Computed values

formula  space group  system  method  remark  result
C6Si5Sn  P31m  neutral C-site vacancy (site 3 of 3), supercell size: 36 atoms  B3LYP  doubtful  calculated maximum gap around the Fermi energy 1.580 eV; total spin moment m_s of the cell 0.500 μB; maximum atom-resolved spin moment 0.039 μB
MoN3W2  R32  N-site P, substitution level 1/12  GGA-PBE  -  N(E) within ~0.4 eV of E_F 0.517 states/eV per atom
Zn2SeTe  P3m1  (11-20) surface, 4.1 Å film  PW91  -  surface energy per unit area 0.25 J m⁻²
ordered PbSe0.5Te0.5  Pm  neutral Te self-interstitial, supercell size: 24 atoms  GGA-PBE  -  max. displacement of host atoms 1.499 Å